Simulation summary

At the PBE level, NbW₆ (No. 12) shows an average volume per atom of 16.4 Å3/atom.
According to r2SCAN, CMoNbSi (No. 31) has a D_calc of 7.201 g cm⁻³ and an average nearest-neighbor distance of 2.284 Å.
According to PBE, C₂N₃Ti₅ (No. 166) has a density of states N(E) averaged over approximately E_F ± 0.2 eV of 0.339 states/eV per atom.
According to EAM (force field), Cu₄Ni (No. 166) (strained +3.6% in shear between [11̄00] and [0001]) has a strain-induced change in total energy of 2.140 meV per atom and a stress in shear of 1.581 GPa.